Computed values

HF-induced splitting of Ge(SiH₃)₂(OH)-SiH₃ (SiGe model cluster) at its Ge–Si bond under aqueous conditions, microsolvated by 3 additional H2O, c(etchant) = 1 mol/L, direct path without an adduct; ωB97M-V/C-PCM//B3LYP-D4 (remark: this method missed its lab check; ωB97M-V's barriers for Ge and SiGe are far above those from measured etch rates); largest free energy barrier at 25 °C measured from the reactants or any preceding minimum: 166.7 kJ/mol; log10 of the pseudo-first-order Eyring rate constant per bond in s⁻¹ at 25 °C and 1 mol/L etchant: -16.4